Computed values

PBEsol+SOC predicts that a (001) film of MnSi2 (manganese disilicide) (about 15 Å thick, with Au for the outermost Si) has a total magnetic moment per atom of 0.38 μB per atom.

r2SCAN meta-GGA gives V3W3Mo(001) [#2] (12.1 Å film) an average DOS within approximately ±0.2 eV of the Fermi level of 0.758 states/eV per atom.

HSE06 hybrid DFT gives neutral Se_S in Ba2Cu2SSe2 [#12] (28-atom cell, from the pure elements) a formation energy E_f of 0.41 eV.

DFT-LDA predicts that W_Nb (5-fold site) in Ba2Nb5O9 [#123] (1 in 10) (remark: doubtful) has an average DOS within approximately ±0.4 eV of the Fermi level of 0.218 states/eV per atom.

HSE06+D3 gives a sheet of InSeF [C2/m] (1 layer) a calculated minimum direct energy gap of 2.952 eV.

DFT (PBEsol) predicts that the (010) surface of BaCuBiTe3 [P21/m] (13.2 Å film) has a VBM depth below vacuum of 4.41 eV.

DFT (PBEsol) gives Ni substituting for Zn in CrPd6Zn [Pmmm] (1 in 4) a substitutional energy of 1.50 eV.

r2SCAN meta-GGA gives the (11-20) surface of Zr2Nb2C3 [R-3m] (6.4 Å film) a mean nearest-neighbor separation of 2.124 Å, a slab thickness between the outermost nuclei of 5.083 Å and a closest atom–atom distance of 2.065 Å.